Calculated properties

crystal	system	functional	displacement of the most displaced sheet atom [Å]	M$_{tot}$ (spin) [μB]
one H$_{2}$ molecule on suspended monolayer hexagonal BN with a 13-atom hole of the three rings around one B whose 9 rim atoms are each passivated by one H	in the van der Waals well	r2SCAN+rVV10	0.08	0.00